SiS2 (space group P-3m1) (on the lattice of SiSe2) was studied in rev-vdW-DF2, where its E$_{onset}$ (α = 10 μm⁻¹) equals 2.912 eV, its power reflection coefficient at 589 nm equals 26.94 %, its RI at 589 nm equals 3.127, its k at 589 nm equals 0.296, its RI at 193 nm equals 2.637 and its k at 193 nm equals 2.621.
Within mBJ, Zr$_2$PtS$_6$ (space group P$\bar{3}$1m) (+2% biaxial strain in the (0001) plane) is found to have an E$_{onset}$ (α = 10 μm⁻¹) of 2.082 eV, a power reflection coefficient at 589 nm of 39.08 %, a RI at 589 nm of 4.256, a k at 589 nm of 0.564, a RI at 193 nm of 1.706 and a k at 193 nm of 1.578.
Lu2Ge2O5 (space group P-3m1) (on the lattice of Sc2Ge2O5) was studied in SG4 (remark: doubtful: the k-mesh, or the interpolation on it, may be too coarse), where its E$_{onset}$ (α = 10 μm⁻¹) equals 2.262 eV.
NaLi$_2$MoO$_4$ (space group P$\bar{4}$2c) was studied in HSE06, where its E$_{onset}$ (α = 10 μm⁻¹) equals 6.099 eV, its power reflection coefficient at 589 nm equals 10.12 %, its RI at 589 nm equals 1.933, its k at 589 nm equals 0.000, its RI at 193 nm equals 2.626 and its k at 193 nm equals 0.607.